Calculated properties

| Formula | Symmetry | System | Theory | Remark | Result |
|---|---|---|---|---|---|
| 3C-SiC | F-43m | N on C's site next to a vacancy of C, 3C polytype, charge 0, spin 1/2, about Cs symmetry, nucleus: Si with 2 C at 2.01 to 2.02 Å and 3 Si at 2.37 to 2.64 Å, 2.63 Å from the atom with the most spin | HSE06 hybrid DFT | - | net spin on the atom (in its Voronoi cell) 0.105 electrons; net s spin on the atom (in its PAW sphere) -0.010 electrons; net p spin on the atom (in its PAW sphere) 0.001 electrons; net d spin on the atom (in its PAW sphere) 0.029 electrons |
| baddeleyite-type HfO2 | - | F_O-N_O, charge +1, spin 1/2, on the O site with 3 Hf at a mean 2.08 Å and the O site with 3 Hf at a mean 2.08 Å, about C1 symmetry, nucleus: Hf with 5 O at 2.06 to 2.19 Å, 1 N at 2.10 Å and 1 F at 2.17 Å, 2.1 Å from the atom with the most spin | HSE06 hybrid DFT | this charge is never the stable one | net spin on the atom (in its Voronoi cell) 0.011 electrons; net s spin on the atom (in its PAW sphere) -0.001 electrons; net p spin on the atom (in its PAW sphere) 0.001 electrons; net d spin on the atom (in its PAW sphere) 0.005 electrons |
| beta-Si3N4 | P6_3/m | Si_N-Va_N, charge -3, spin 1/2, on the N site with 3 Si at a mean 1.74 Å and the N site with 3 Si at a mean 1.74 Å, about C1 symmetry, nucleus: Si with 4 N at 1.69 to 1.75 Å, 5.23 Å from the atom with the most spin | PBEsol on HSE06 geometries | - | net spin on the atom (in its Voronoi cell) 0.012 electrons |
| zinc-blende GaP | - | Va_Ga, charge -1, spin 1, about C3v symmetry, nucleus: P with 4 Ga at 2.36 to 2.37 Å, 3.91 Å from the atom with the most spin, mean of 3 alike | PBEsol on HSE06 geometries | - | net spin on the atom (in its Voronoi cell) 0.031 electrons |
| diamond cubic Si | Fd-3m | interstitial Fe next to interstitial H, charge 0, spin 3/2, about Cs symmetry, nucleus: Si with 4 Si at 2.34 to 2.35 Å, 4.83 Å from the atom with the most spin | DD-PBE0 on HSE06 geometries | - | net spin on the atom (in its Voronoi cell) 0.037 electrons |
| bixbyite In2O3 | - | Cr_In, charge 0, spin 3/2, on the In site with 6 O at a mean 2.18 Å, about S6 symmetry, nucleus: In with 6 O at 2.13 to 2.24 Å, 3.81 Å from the atom with the most spin, mean of 6 alike | DD-PBE0 on HSE06 geometries | - | net spin on the atom (in its Voronoi cell) 0.001 electrons |
| α-quartz SiO2 | - | P_Si, charge 0, spin 1/2, about C2 symmetry, nucleus: P with 4 O at 1.59 to 1.67 Å, part of the defect and with the most spin | PBEsol on HSE06 geometries | this charge is never the stable one | net spin on the atom (in its Voronoi cell) 0.502 electrons |
| hafnon (HfSiO4) | - | Va_O-H_i, charge -2, spin 1/2, about C1 symmetry, nucleus: Si with 3 O at 1.70 to 1.72 Å, 2.7 Å from the atom with the most spin | HSE06 hybrid DFT | - | net spin on the atom (in its Voronoi cell) 0.087 electrons; net s spin on the atom (in its PAW sphere) -0.005 electrons; net p spin on the atom (in its PAW sphere) 0.010 electrons; net d spin on the atom (in its PAW sphere) 0.014 electrons |
| zinc-blende InP | - | Va_In, charge -1, spin 1, about C2v symmetry, nucleus: P with 4 In at 2.56 to 2.57 Å, 4.09 Å from the atom with the most spin, mean of 4 alike | r2SCAN on HSE06 geometries | a lower, rearranged state exists; the ground state is unsure | net spin on the atom (in its Voronoi cell) 0.044 electrons |
| hexagonal La2O3 | - | C_La, charge +3, spin 1, about C1 symmetry, nucleus: O with 1 C at 1.28 Å and 3 La at 2.67 to 3.18 Å, 3.13 Å from the atom with the most spin | r2SCAN on HSE06 geometries | a lower, rearranged state exists; not fully relaxed | net spin on the atom (in its Voronoi cell) 0.065 electrons |
| α-Al2O3 | R-3c | Zn_Al, charge +1, spin 1, about C3 symmetry, nucleus: Al with 6 O at 1.84 to 1.96 Å, 1.9 Å from the atom with the most spin, mean of 3 alike | DD-PBE0 on HSE06 geometries | - | net spin on the atom (in its Voronoi cell) -0.004 electrons |
| sinoite (Si2N2O) | - | F_O-Va_N, charge +1, spin 1/2, about C1 symmetry, nucleus: Si with 2 N at 1.72 to 1.73 Å, 2.65 Å from the atom with the most spin | r2SCAN on HSE06 geometries | this charge is never the stable one | net spin on the atom (in its Voronoi cell) 0.189 electrons |